Computed values

* ordered Sc0.75In0.25N(11-20) (R-3m), slab thickness = 8.1 Å: DFT-PBE surface energy 2.32 J/m²
* Al2Cu intermetallic, slab model of the (100) surface, ~9 Å thick: DFT-r2SCAN density of states within about 0.2 eV of the Fermi level 0.266 states/eV per atom
* cubic perovskite KMgF3 (Pm-3m): DFT-HSE06 calculated band gap 9.18 eV
* vanadium tantalum oxide VTaO4 (I-4m2), (100) surface, slab thickness = 7.7 Å: DFT-PBEsol calculated band gap 0.00 eV
* HfTaZr2Nb4W4 (Pmm2): DFT (LDA) mean distance from Ta to its 16 nearest neighbours 3.158 Å
* A15 trimolybdenum silicide, neutral vacant Mo site, 32-site supercell: DFT-r2SCAN density of states within about 0.4 eV of the Fermi level 0.475 states/eV per atom
* ordered Al0.3In0.5Ga0.2As (Pm): PET-MAD-S 1.6+D3(BJ) (machine-learned potential) volume 25.2 Å³ per atom
* zirconium vanadium nitride Zr3VN4 (P4/mmm), Mo incorporated on the vanadium sublattice, 1-in-4 replacement: PET-OMat-S (machine-learned potential) substitution energy 1.26 eV